Calculated properties

formula, space group, system, theory, remark, result
bare hexagonal La2O3(0001), -, "O atom (bonded to H and C, and to La of the surface; donating an H bond to O) of intact adsorbed acetylacetone (enol), coverage 0.83 per nm²", r2SCAN ΔSCF on r2SCAN+rVV10 geometries, "its lab check passed, but had no case like this; the substrate's O line converged slowly; at best metastable, as a reacted form is lower", initial-state O 1s chemical shift referenced to the substrate signal 1.90 eV
MoSi2, "I4/mmm, no. 139", "palladium diffusing by the vacancy mechanism, substitutional on the Si site, paired with V_Si", r²SCAN, this method missed its lab check; may not be converged with the cell's size; an upper bound, diffusion activation energy at constant vacancy concentration 0.89 eV
antipolar orthorhombic ZrO2 (Pbca) with 1.56% C substitution on the anion sublattice and 1.56% compensating vacancies on the O sublattice, -, "σ = 0, Zr32CO62 supercell", LDA, not checked against measurements, "energy difference from the polar Pca2_1 phase, E − E(Pca2_1) -9.3 meV per formula unit"
hafnon (HfSiO4), -, "fluorine–aluminum defect pair (FO–AlSi), charge +1, spin 1/2, about C1 symmetry, nucleus: O with 1 Si at 1.63 Å and 2 Hf at 2.11 to 2.31 Å, 2.76 Å from the atom with the most spin", DD-PBE0 on HSE06 geometries, -, isotropic ¹⁷O HFCC -5.18 MHz; A_dip(¹⁷O) (A∥ = A_iso + 2A_dip) -6.06 MHz; CQ(¹⁷O) 3.03 MHz; N↑ − N↓ in the atom's Voronoi cell 0.032 electrons
H interstitial in amorphous In-Ga-Sn-Zn-O with atomic ratio In:Ga:Sn:Zn = 2:1:1:2, -, site average, DD-PBE0 + transition-state theory with r2SCAN prefactors, a learned potential made the glass; not checked against measurements; only 9 of 18 sites gave a value; in r2SCAN it would probably ionise first at some sites; a larger cell would probably lower r2SCAN's barrier at most sites, "log10(k/s⁻¹) for the lowest-barrier M–H → hydroxyl conversion at 100 °C, q = -1 -1.3; log10(k/s⁻¹) for the lowest-barrier M–H → hydroxyl conversion at 250 °C, q = -1 2.8; log10(k/s⁻¹) for the lowest-barrier M–H → hydroxyl conversion at 400 °C, q = -1 5.2"
amorphous Ga-Zn oxide (Ga:Zn = 1:2), -, "Zn atom (bonded to 5 O; 3.81 Å from the defect) at an O vacancy holding two H (charge 0; as two H on metals; the missing O was bonded to 1 Ga and 3 Zn; nearest metals Ga at 1.7 Å, Zn at 2.2 Å, Zn at 2.4 Å, Zn at 2.5 Å and Zn at 3.3 Å)", r²SCAN, such values missed their lab check; a learned potential made the glass; includes a lasting rearrangement of the glass, ⁶⁷Zn NMR quadrupolar coupling parameter C_Q -13.2 MHz; electric-field-gradient (EFG) asymmetry η 0.65
H-terminated Si(110) (one H per surface Si atom), -, "etch step (*Si)(*SiH)2SiI + HI(g) → (*Si)(*SiH)SiI2 + *SiH2 (HI breaking the Si-Si chain bond), simulation box with 1.25 nm² in-plane area", rev-vdW-DF2//r2SCAN+rVV10, not checked against measurements, adsorption energy E_ads before reaction (negative = exothermic) -0.24 eV; E_rxn (product minus isolated reactants) 1.56 eV; energy of reaction from isolated reactants to product at the most favorable site sampled 1.34 eV
monoclinic (P21/c) Hf0.5Zr0.5O2, -, "clamped to the polar phase's (011) plane at +2% biaxial strain, in its own lowest orientation, one quasi-random Hf16Zr16O64 cell", HSE06 on r2SCAN+rVV10 geometries, not checked against measurements, "HOMO offset relative to the polar Pca2_1 film, with levels aligned at the anions -0.14 eV; ΔE_CBM vs polar Pca21 film (anion alignment) -0.16 eV"
(2×2) phase of fcc-site O on Ir(111) at 1/4 ML coverage, -, "Si atom (in Br2Si; bonded to 2 Br, and to O and Ir of the surface) of reacted SiBr4 (split into Br2Si (on Ir and O) and 2 × Br (on Ir)), 0.98 nm⁻² coverage", r2SCAN on r2SCAN+rVV10 geometries, other products may be lower, "Bader charge on Si in the ground state 2.40 e; Bader charge on Si in the core-hole state, including the charge of the hole 1.52 e; number of electrons gained by the adsorbate on core-hole formation from Bader analysis, which overestimates the charge transfer 1.35"
"fluorinated monoclinic HfO2(001) (7.6 bridging fluorine atoms per square nanometre), modified by replacement of O with 2 fluorine atoms, 0.9 per square nanometre", -, "recoil ejection of HfF from the surface, one trajectory at a recoil energy of 27.05 eV, collective outward-normal kick to HfF including bridging ligands, 5 Hf-O, 1 Hf-F and 1 F-Hf surface bonds, Hf 2.23 Å below the highest atom, 1.06 nm² cell, 0 K, departing species defined as the kicked atoms and any ligands hanging on them, excluding any that split off", r2SCAN molecular dynamics, -, total on-site magnetic moment of the departing fragment's atoms at 217.55 fs 0.00 μ_B; total on-site magnetic moment of the departing fragment's atoms at 243.5 fs 0.00 μ_B; total on-site magnetic moment of the departing fragment's atoms at 268.82 fs 0.00 μ_B
"hydroxylated α-cristobalite SiO2(101) (single silanols, 4.9 OH/nm²)", -, "band of the Hf-O stretch of OH bonded to Hf (mixed with the bend of OH bonded to Hf; the 3rd highest in wavenumber of 3 such; 2 modes per cell) at the reacting site before the step Hf-O-H* + SiCl4 → Hf-O-SiCl3* + HCl (earlier: HfCl4 binds at O-H and loses Cl as HCl, then H2O replaces the grafted group's Cl with OH, releasing HCl (three times)), computational cell 1.6 nm² in area", PBEsol, "not checked against measurements; rough, from few k-points", total in-plane IR intensity per cell (both components added) 410 km/mol
gaseous SiBr2I2, -, name: dibromodiiodosilane, G0W0@ωB97X-D3(BJ)//ωB97X-D3(BJ), not checked against measurements, "vertical ionization energy from occupied level 10 (counted from the HOMO, degenerate levels as one) 21.5 eV; vertical ionization energy from occupied level 11 (counted from the HOMO, degenerate levels as one) 22.2 eV; vertical ionization energy from occupied level 12 (counted from the HOMO, degenerate levels as one) 24.6 eV; vertical ionization energy from occupied level 13 (counted from the HOMO, degenerate levels as one) 25.2 eV"
Ru(10-10) at zero adsorbate coverage, -, "etch step SF6(g) → 2 F (each on 2 Ru) + SF4 (on 1 Ru), where the SF4 is held only through its F, with no bond from its S to the surface (SF6 breaking its S-F bond), periodic surface cell, 0.92 nm² in area", rev-vdW-DF2//r2SCAN+rVV10, not checked against measurements; its electronic state is in doubt; r2SCAN+rVV10's magnetism here may be an artefact, E_ads before reaction (negative = bound) -0.20 eV; energy change from the separated reactants to the product -3.38 eV
amorphous In-Ga-Zn oxide (In:Ga:Zn = 5:1:3), -, "In atom (bonded to 5 O; 2.83 Å from the defect) at an O vacancy (charge +2; the missing O was bonded to 1 In and 3 Zn; nearest metals Zn at 2.2 Å, In at 2.2 Å, Zn at 2.3 Å, Zn at 2.3 Å and In at 2.8 Å)", LAK on r2SCAN geometries, "such values missed their lab check, which had only other elements; a learned potential made the glass", nuclear quadrupole interaction constant C_Q(¹¹⁵In) 304 MHz
W segregant at the N-terminated Rh(111)/WC-type TaN(0001) coincidence interface, -, "1 solute per 1.00 nm², 16:13 surface unit cell match, twist angle 13.9°, TaN strain 1.5% and 1.5%", RPBE, "the same calculation in r2SCAN missed its lab check; an idealized interface, with no sites tried inside the TaN; the fracture surfaces are metastable", "Rice-Wang embrittlement energy per solute atom, signed negative for embrittlers and positive for cohesion enhancers, solute ending up on the Rh fracture surface -0.02 eV"
"Cd-doped γ-InSe (space group R3m), 6.25% Cd on the In sublattice, 1.1×10²¹ cm⁻³", -, "bulk van der Waals crystal, ordered neutral dopants on the site next to 3 Se and 1 In in the layer's lower half along z, lattice fixed at undoped-host r2SCAN+rVV10 values, 3m site, without spin-orbit coupling", r2SCAN on r2SCAN+rVV10 geometries, "not checked against measurements; another form is close in energy, and other methods may prefer it", "valence-band shift ΔEv relative to the undoped crystal, aligned at the host cores 0.157 eV; remaining spectral weight at the top of the valence band 95 %; Cd character at the top of the valence band 2.6 %; valence-band-edge spin splitting ΔEv (minority − majority) 0.054 eV; doping-induced conduction band edge shift (aligned at the host cores) 0.094 eV; unfolded spectral weight of the conduction band minimum 95 %"
MoOCl3 adsorbed on Mo(110) precovered with 10.7 Si per nm², -, 1.12 nm² cell, optB88-vdW//rev-vdW-DF2, the same calculation in rev-vdW-DF2 missed its lab check on clean surfaces; the surface itself rearranges, E_ads (negative if bound) -2.39 eV
gas-phase abstraction Rh(MeCp)(chd) + OH → Rh(cyclo[CH2CHCHCHCHCH])(MeCp) + H2O, -, "chd: 1,3-cyclohexadiene", transition-state theory with Eckart tunneling on ωB97M-V//ωB97X-D3(BJ), "not checked against measurements; in ωB97M-V at 300 °C it's limited by collisions, so only an upper bound; part of the path wasn't followed, so the barrier may be higher; overstated, as the saddle lies below the reactants", log₁₀ of the second-order rate constant (cm³ molecule⁻¹ s⁻¹) in the infinite-pressure limit at 100 °C -9.3; log₁₀ of the second-order rate constant (cm³ molecule⁻¹ s⁻¹) in the infinite-pressure limit at 200 °C -9.2; log₁₀ of the second-order rate constant (cm³ molecule⁻¹ s⁻¹) in the infinite-pressure limit at 300 °C -9.2; log₁₀ of the second-order rate constant (cm³ molecule⁻¹ s⁻¹) in the infinite-pressure limit at 400 °C -9.3
gas-phase ion-pair formation e⁻ + PtCl2(PMe3) → PtCl2⁻ + PMe3⁺ + e⁻, -, -, ωB97M-V//ωB97X-D3(BJ), not checked against measurements, thermochemical threshold at 0 K 7.20 eV
gaseous Ag(PH3), -, name: (phosphine)silver, G0W0@ωB97X-D3(BJ)//ωB97X-D3(BJ), not checked against measurements, "vertical ionization energy from occupied level 7 (counted from the HOMO, degenerate levels as one) 21.8 eV"
interstitial Ni in a-SiOₓ with stoichiometry parameter x = 1.75, -, "charge state q = 0, arithmetic mean over cells", PBEsol on r2SCAN geometries, not checked against measurements; the glass is a bond-switching model, barrier to diffuse 10 Å from its lowest-energy site 2.26 eV
bare W(110), -, "C atom (in CO; bonded to O, and to W of the surface) of the adsorbed product of the step W(CO)5* → W(CO)4* + CO* (earlier: W(CO)6 dissociates at its bond to CO), coverage 0.88 per nm²", r2SCAN on r2SCAN+rVV10 geometries, the product may have lower forms, "Bader charge on C in the ground state 0.71 e; Bader charge on C in the core-hole state, including the charge of the hole 0.05 e; number of electrons gained by the adsorbate on core-hole formation from Bader analysis, which overestimates the charge transfer 1.10"
the gas-phase protolysis Rh(CH2CHCHCH2)Cp + PH3 → Rh(CH2CHCHCH2)(PH2) + CpH, -, -, transition-state theory with Eckart tunneling on PBE0-D3(BJ)//ωB97X-D3(BJ), the same calculation in ωB97M-V missed its lab check on rates, log₁₀ of the second-order rate constant (cm³ molecule⁻¹ s⁻¹) in the infinite-pressure limit at 100 °C -30.3; log₁₀ of the second-order rate constant (cm³ molecule⁻¹ s⁻¹) in the infinite-pressure limit at 200 °C -25.6; log₁₀ of the second-order rate constant (cm³ molecule⁻¹ s⁻¹) in the infinite-pressure limit at 300 °C -23.1; log₁₀ of the second-order rate constant (cm³ molecule⁻¹ s⁻¹) in the infinite-pressure limit at 400 °C -21.6
NaCl, "Fm-3m, no. 225", "tensile axis ∥ [110], all other σij = 0", RPBE, -, true stress σ at a tensile strain of 18.8% 3.29 GPa; true stress σ at a tensile strain of 19.4% 3.32 GPa; true stress σ at a tensile strain of 20% 3.37 GPa; true stress σ at a tensile strain of 20.6% 3.39 GPa